First-principles data

Task: estimate the PET-OMAD-S+D3(BJ) (machine-learned potential) result for Rh4As4Se3S (R3, no. 146).
Answer: volume 16.5 Å³ per atom

Q: What does SevenNet-l3i5 (machine-learned potential) give for TlSeO3F (P21/m, no. 11)?
A: The energy of formation is -1.01 eV per atom.

Q: What does PBEsol give for NiPtBi2 (P-3m1, no. 164)?
A: The lowest optical phonon at the zone centre (negative if imaginary) is 92.25 cm⁻¹.

Q: What does LDA give for BaCuAlSi2 (I-4m2) (+0.8% uniaxial strain along [001])?
A: The density of states within about 0.2 eV of the Fermi level is 0.247 states/eV per atom, the energy relative to the unstrained cell is 0.533 meV/atom and the uniaxial stress, positive in tension is 0.792 GPa.

Task: estimate the PBEsol result for Ru2CoCu (R-3m, no. 166) (remark: doubtful).
Answer: net moment 0.18 μB per atom

Task: estimate the SevenNet-l3i5+D3(BJ) (machine-learned potential) result for Zn2Al2Se5 (P-3m1, no. 164) (remark: without LO-TO splitting).
Answer: top optical phonon 456 cm⁻¹

Task: estimate the PBE0 result for LiHSe (Amm2, no. 38).
Answer: theoretical smallest direct gap 3.989 eV

Task: estimate the rVV10 result for Ge2NiF6 (P-3, no. 147).
Answer: largest spin moment on one atom 1.695 μB

Task: estimate the SevenNet-0 (machine-learned potential) result for Ni2AuPb (P4/mmm, no. 123).
Answer: energy of formation 0.15 eV per atom

Task: estimate the PBEsol result for MgZrCu4 (F-43m, no. 216).
Answer: Drude plasma energy (mean over directions) 2.890 eV, resistivity times mean free path, ρλ (mean over directions) 22.68 10⁻¹⁶ Ω m², Poisson's ratio (Hill average) 0.292, longitudinal speed of sound in a polycrystal 5.447 km/s, transverse speed of sound in a polycrystal 2.950 km/s and elastic Debye temperature 405.8 K

Q: What does rMS-RPBEl give for RbKHgTe (F-43m, no. 216)?
A: The hole mass (harmonic mean over directions) is 0.864 m_e.

Q: What does PBEsol give for AuCd4 (I4/mmm, no. 139)?
A: The lowest optical phonon at the zone centre (negative if imaginary) is 54.46 cm⁻¹.

Task: estimate the r²SCAN result for Zr3TiBi2As2 (P3m1).
Answer: lowest optical phonon at the zone centre (negative if imaginary) 70.12 cm⁻¹

Q: What does MACE-MPA-0 (machine-learned potential) give for MnGa (P213, no. 198) (external pressure of 10 GPa) (remark: without LO-TO splitting)?
A: The top optical phonon is 270 cm⁻¹.

Q: What does PBEsol give for MnAl (P4/mmm) (at 15 GPa) (remark: doubtful: the cells may differ in a second way, such as a distortion that only some of them made, so their differences needn't come from the stated change; without LO-TO splitting)?
A: The top optical phonon is 391 cm⁻¹.

Task: estimate the r2SCAN+rVV10 result for GaSb3Se4Te2 (R3m, no. 160) (+1.6% (0001) biaxial strain).
Answer: energy relative to the unstrained cell 3.732 meV/atom and mean in-plane stress, positive in tension 1.361 GPa

Q: What does PBEsol give for Mg3NSb (Pm-3m) (at 5 GPa) (remark: doubtful)?
A: The mean electronic relative permittivity is 15.25 and the long-wavelength refractive index (mean over directions) is 3.905.

Q: What does MACE-MPA-0 (machine-learned potential) give for RbCu3TeSe (P3m1, no. 156)?
A: The volume is 30.1 Å³ per atom.

Task: estimate the MACE-MPA-0 (machine-learned potential) result for InGaB2P3Sb (Cm, no. 8) (remark: doubtful: it relaxed to a cell whose proportions differ from the given one's by over 8%).
Answer: shear modulus (Hill average) 26.04 GPa, Young's modulus (Hill average) 69.85 GPa, Poisson's ratio (Hill average) 0.341, Vickers hardness (empirical estimate) 3.932 GPa, longitudinal speed of sound in a polycrystal 4.764 km/s and transverse speed of sound in a polycrystal 2.340 km/s

Q: What does LDA give for ordered Si0.5Ge2.5N4 (Cc, no. 9)?
A: The mean electron mass is 0.32 electron masses.

Task: estimate the HSE06 result for Sc4Se3STe2 (C2, no. 5) (with the lattice vectors of Y4Se3STe2).
Answer: mean distance to the nearest neighbour 2.760 Å and mean distance from the Sc site to its 6 nearest neighbours 2.874 Å

Q: What does r²SCAN give for SrS2 (C2/c, no. 15)?
A: The static permittivity is 9.2.

Task: estimate the HSE06 result for CaHfO3 (R-3, no. 148).
Answer: density 6.575 g/cm³, mean distance to the nearest neighbour 2.092 Å, lattice constant a 5.525 Å, lattice constant c 15.28 Å and shortest distance from Hf to another atom 2.035 Å

Q: What does PET-MAD-S 1.6+D3(BJ) (machine-learned potential) give for Ca4ZnHg3As4 (P1, no. 1)?
A: The transverse speed of sound in a polycrystal is 1.871 km/s and the elastic Debye temperature is 214.8 K.